ordered Si₀.₁Ge₀.₉ in I4̄m2 (+0.8% axial strain in the [110] direction) was studied in HSE06, where its theoretical Eg (direct) equals 0.933 eV, its strain energy equals 0.499 meV per atom and its applied uniaxial stress (σ > 0 for tension) equals 0.879 GPa.

Within rVV10, Hf₂S₂Se₄Ti in C2 is found to have a theoretical Eg (direct) of 0.678 eV.

ordered In₀.₅Ga₀.₂₅Al₀.₂₅P in I4̄ was studied in r²SCAN0, where its theoretical Eg (direct) equals 3.152 eV.

Within HSE06, ordered CsLiTe₀.₇₅Se₀.₂₅ in I4mm is found to have a theoretical Eg (direct) of 3.127 eV.